Calculations on an In atom (neighbours O at 2.06, 2.08, 2.08 and 2.17 Å; nearest metal Ga at 3.15 Å; 2.14 Å from the defect) with the most spin in its sphere at an O vacancy (charge +1; the missing O was bonded to 3 In; nearest metals In at 2.1 Å, In at 2.3 Å, In at 2.4 Å, In at 2.8 Å and Ga at 3.7 Å) in a-InGaO (In:Ga = 3:1) with HSE06 on r2SCAN geometries (remark: a learned potential made the glass; it may ionize in a larger cell; this form is never the stable one in HSE06) yield a net s spin on the atom (in its PAW sphere) of 0.047 electrons, a net p spin on the atom (in its PAW sphere) of 0.032 electrons and a net d spin on the atom (in its PAW sphere) of 0.012 electrons.
With r²SCAN, we obtain for Bi solute atom at the [001] symmetric tilt Σ5 (210) grain boundary in face-centred cubic Cu (one solute atom per 0.86 nm²) (remark: this method missed its lab check) a segregation energy from a substitutional site in bulk Cu (negative if bound) (most stable site) of -1.33 eV.
With GGA-PBEsol, we obtain for perovskite BaTiO$_3$ with 1 Ti substituting for Ba and 1 Ba vacancy per 8 formula units (lowest arrangement found, stress-free, space group Pm, pseudocubic axes a ≤ b ≤ c) (remark: not checked against measurements; the cell is polar, so this may be a frozen ferroelectric's response; includes local shifts around the defects) an ionic polarization from formal charges of 62.3 μC/cm².
Calculations on the reaction MgI2* → Mg vacancy + MgI2(g) at a top Mg atom (originally bonded to 5 Cl) on MgCl$_2$(10-14) surface (1.56 nm² cell) with r2SCAN+rVV10 (remark: not checked against measurements) yield a desorption energy of the etch product of 2.94 eV.